Calculated properties

formula  space group  system  functional  remark  static dielectric constant
AlIn3S2Se4  Cm  -  DFT-PBEsol  -  8
Rb2Cs2ThO4  C2/m, monoclinic  -  DFT-PBEsol  -  11
Al2ZrO5  Cmcm, orthorhombic  -  DFT-PBEsol  doubtful: two programs disagree under PBEsol  36
K2Ca2IBr5  Amm2  -  DFT-PBEsol  -  8
BiGaTeO6  P312, trigonal  -  r2SCAN+D3(BJ)  -  23
Ba2OPo  P4/nmm  -  r2SCAN+D4  -  16
SiC2N4  Pn-3m, cubic  at 3 GPa  DFT (r2SCAN)  -  4
KSr2O6I  R-3  -  DFT (r2SCAN)  -  10
AgPN2  I-42d, tetragonal  -  DFT-PBEsol  -  12
Cu2CdHfSe2Te2  Fmm2, orthorhombic  +0.5% biaxial strain in the (001) plane  DFT (r2SCAN)  doubtful  12
Mg2TiSnO6  R3, rhombohedral  -  DFT (r2SCAN)  -  14
Ca2CdH6  Fm-3m, cubic  -  DFT (r2SCAN)  doubtful  156
Cs5H3F2  C2/m, monoclinic  +2.4% biaxial strain in the (001) plane, other dimensions held  DFT (r2SCAN)  -  10
Li2HgBr4  P-42m  -  DFT-PBEsol  -  7
Mg2AgAlS4  I-42m, tetragonal  -  DFT-PBEsol  -  7
CsRbPtH2  R3m  -  DFT (LDA)  -  6
SrPbMo2O8  I-4, tetragonal  -  DFT-PBEsol  -  18
LiTiRhPb  F-43m, cubic  at 2.5 GPa  DFT (r2SCAN)  -  34
AgK2Rb2F5  C2/m, monoclinic  -  DFT-PBEsol  -  9
CaCdZn2S4  Amm2, orthorhombic  +1.5% uniaxial strain along [100], other dimensions held  DFT (r2SCAN)  -  9
BaSr3Mg2As4  Cm  -0.75% uniaxial strain along [001]  DFT-PBEsol  doubtful  16
LaLuS3  Cmcm, orthorhombic  -  DFT-PBEsol  doubtful  19
Ag2TaAsO6  P-1, triclinic  -  DFT (r2SCAN)  -  13
SrZn2O3  Immm, orthorhombic  -  r2SCAN+D4  -  21